First-principles data

(110)-oriented Zr8N2O3 surface (C2/m, monoclinic), 5.5 Å slab by vdW-DF-cx → computed band gap 0.00 eV
Cu3GaAl2Se6 (C2, monoclinic), Co-on-Al substitution (Co(Al)) (site 1 of 3), substitution level 1/8 by vdW-DF-C09 (remark: doubtful: it includes the strain energy of another functional's geometry) → substitution energy 2.50 eV
TiSn2Pt2Se10, two-dimensional crystal by TM → electron affinity 5.33 eV
Nb2AlC MAX phase (P6_3/mmc, hexagonal), Pd-on-Al substitution (Pd(Al)), substitution level 1/8 by DFT (PBEsol) (remark: doubtful) → substitution energy 0.76 eV
Ag3Br3Cl2 (Cm, monoclinic) by DFT (r2SCAN) → mean distance from Cl to its 2 nearest neighbours 2.505 Å, mean distance from Br to its 2 nearest neighbours 2.608 Å
In2AlP3 (Pm, monoclinic), neutral P self-interstitial (P(i)), supercell of 24 atoms by r2SCAN+D3(BJ)-ATM (remark: doubtful: the moment doesn't fit the electron count, so bands are partly filled on this k-mesh) → computed gap between filled and empty levels 0.000 eV
BaSnSO2 (P4/mmm, tetragonal) by hybrid DFT (HSE06) → computed band gap 0.00 eV
Pt8Cu (I4/mmm, tetragonal) by AM05 → density of states within about 0.4 eV of the Fermi level 1.358 states/eV per atom